Calculated properties

r2SCAN predicts that neutral hafnium on the zirconium site in a sheet of ordered Hf0.5Zr0.5Se2 (24-atom supercell) has an ionization potential of 5.98 eV.

PBEsol predicts that the (110) surface of 3C-SiC (F-43m) (4.6 Å film, hydrogen-capped) has an ionization potential of 5.23 eV.

PBE gives the (11-20) surface plane of BaBiHfSb (R3m, #160) (8.8 Å slab) an ionization potential of 3.49 eV.

HSE06@PBE gives a sheet of SSeSn (P21/m, #11) (1-layer) an ionization potential of 6.65 eV.

WC gives the (11-20) surface plane of ordered CdSe0.5Te0.5 (P3m1, #156) (9.1 Å slab) an ionization potential of 5.38 eV.

PBEsol predicts that a (110) film of SiO2 (about 11 Å thick, with Se for the outermost O) has an ionization potential of 6.48 eV.

PBEsol gives a (010) film of lead telluride (around 8 angstroms thick, outermost tellurium swapped out for selenium) an ionization potential of 4.83 eV.

PBEsol predicts that the (11-20) surface plane of AlInPSb (R3m, #160) (4.3 Å slab) has an ionization potential of 5.31 eV.